Simulation summary

CuSc6C4 (No. 63)
functional: r2SCAN
mean Bader charge (Sc): 1.67 e
mean Bader charge (Cu): -1.39 e
mean Bader charge (C): -2.16 e

TaF5 (Cc)
functional: r2SCAN+rVV10
mean Bader charge (Ta): 3.26 e
mean Bader charge (F): -0.65 e

Au5Ag2Pd4 (No. 2)
functional: r2SCAN
mean Bader charge (Pd): 0.02 e
mean Bader charge (Ag): 0.24 e
mean Bader charge (Au): -0.11 e

ScPd5Pt6 (Immm)
functional: r2SCAN
mean Bader charge (Sc): 1.70 e
mean Bader charge (Pd): 0.04 e
mean Bader charge (Pt): -0.32 e

AuAgBaTe2 (No. 67)
functional: r2SCAN+rVV10
mean Bader charge (Ag): 0.23 e
mean Bader charge (Ba): 1.40 e
mean Bader charge (Au): -0.24 e
mean Bader charge (Te): -0.70 e

Cu2ZnO4 (P-1)
functional: r2SCAN
mean Bader charge (Cu): 1.31 e
mean Bader charge (Zn): 1.40 e
mean Bader charge (O): -1.01 e

ReLaBaN4 (No. 11)
functional: r2SCAN
mean Bader charge (Ba): 1.54 e
mean Bader charge (La): 1.97 e
mean Bader charge (Re): 2.16 e
mean Bader charge (N): -1.42 e

UCr2Rb2O10 (No. 2)
functional: r2SCAN
mean Bader charge (Rb): 0.91 e
mean Bader charge (Cr): 2.18 e
mean Bader charge (U): 3.07 e
mean Bader charge (O): -0.93 e

Sr4As2Se (Fd-3m)
functional: r2SCAN+rVV10
mean Bader charge (Sr): 1.43 e
mean Bader charge (As): -2.08 e
mean Bader charge (Se): -1.58 e

HfMgNa2Se4 (No. 10)
functional: r2SCAN
mean Bader charge (Na): 0.86 e
mean Bader charge (Mg): 1.69 e
mean Bader charge (Hf): 2.15 e
mean Bader charge (Se): -1.39 e

CuPdZrHf (No. 38)
functional: r2SCAN
mean Bader charge (Hf): 1.51 e
mean Bader charge (Zr): 1.47 e
mean Bader charge (Pd): -1.73 e
mean Bader charge (Cu): -1.25 e

AuNb5Ta4 (No. 123)
functional: r2SCAN
mean Bader charge (Ta): -0.06 e
mean Bader charge (Nb): 0.31 e
mean Bader charge (Au): -1.31 e

Cs5SbO (No. 71)
functional: r2SCAN+rVV10
mean Bader charge (Cs): 0.66 e
mean Bader charge (Sb): -1.89 e
mean Bader charge (O): -1.43 e

Zn4Pt4Sc3 (No. 71)
functional: r2SCAN
mean Bader charge (Sc): 1.70 e
mean Bader charge (Pt): -1.56 e
mean Bader charge (Zn): 0.28 e

Ga8La3 (No. 71)
functional: r2SCAN
mean Bader charge (La): 1.44 e
mean Bader charge (Ga): -0.54 e

Ga8Cu3Y3 (No. 12)
functional: r2SCAN
mean Bader charge (Y): 1.62 e
mean Bader charge (Cu): -0.55 e
mean Bader charge (Ga): -0.40 e

ordered Sr0.5Ca0.5S (No. 129)
functional: r2SCAN+rVV10
mean Bader charge (Sr): 1.51 e
mean Bader charge (Ca): 1.53 e
mean Bader charge (S): -1.52 e

La2YNi4Ga2 (C2/m)
functional: r2SCAN
mean Bader charge (La): 1.18 e
mean Bader charge (Y): 1.66 e
mean Bader charge (Ni): -0.83 e
mean Bader charge (Ga): -0.36 e

Cu3SnS4 (I-42m)
functional: r2SCAN
mean Bader charge (Cu): 0.59 e
mean Bader charge (Sn): 1.51 e
mean Bader charge (S): -0.82 e

Bi3Pd4MgSr2 (No. 115)
functional: r2SCAN+rVV10
mean Bader charge (Sr): 1.41 e
mean Bader charge (Mg): 1.47 e
mean Bader charge (Pd): -0.93 e
mean Bader charge (Bi): -0.19 e

Al2Ga2MgBa (No. 164)
functional: r2SCAN
mean Bader charge (Ba): 1.15 e
mean Bader charge (Mg): 1.51 e
mean Bader charge (Ga): -1.66 e
mean Bader charge (Al): 0.33 e

SnZrSr2O6 (No. 225)
functional: r2SCAN
mean Bader charge (Sr): 1.65 e
mean Bader charge (Zr): 2.65 e
mean Bader charge (Sn): 2.60 e
mean Bader charge (O): -1.42 e

Ga12CuMg3 (No. 123)
functional: r2SCAN
mean Bader charge (Mg): 1.58 e
mean Bader charge (Cu): -0.05 e
mean Bader charge (Ga): -0.39 e

Al2Ir3Mg (No. 123)
functional: r2SCAN
mean Bader charge (Mg): 1.62 e
mean Bader charge (Ir): -2.06 e
mean Bader charge (Al): 2.27 e

AlAuYb (No. 62)
functional: r2SCAN
mean Bader charge (Yb): 1.40 e
mean Bader charge (Au): -2.65 e
mean Bader charge (Al): 1.24 e

InRh2P (No. 59)
functional: r2SCAN
mean Bader charge (Rh): -0.33 e
mean Bader charge (In): 0.58 e
mean Bader charge (P): 0.09 e

Tl2CeUO6 (Fm-3m)
functional: r2SCAN
mean Bader charge (Tl): 0.76 e
mean Bader charge (Ce): 2.40 e
mean Bader charge (U): 2.99 e
mean Bader charge (O): -1.15 e

Al2ZnNb (No. 119)
functional: r2SCAN
mean Bader charge (Nb): -0.15 e
mean Bader charge (Zn): -0.75 e
mean Bader charge (Al): 0.45 e

Mn3RbCs2Cl9 (No. 166)
functional: r2SCAN+U+rVV10
mean Bader charge (Cs): 0.88 e
mean Bader charge (Rb): 0.89 e
mean Bader charge (Mn): 1.44 e
mean Bader charge (Cl): -0.78 e

AlGaZn2Sr (No. 107)
functional: r2SCAN
mean Bader charge (Sr): 1.35 e
mean Bader charge (Zn): -0.51 e
mean Bader charge (Ga): -0.85 e
mean Bader charge (Al): 0.52 e

Fe4GaGe3 (R3)
functional: r2SCAN
mean Bader charge (Fe): 0.15 e
mean Bader charge (Ga): 0.13 e
mean Bader charge (Ge): -0.24 e

CrP3O9 (P-6c2)
functional: r2SCAN+U
mean Bader charge (Cr): 2.05 e
mean Bader charge (P): 3.90 e
mean Bader charge (O): -1.53 e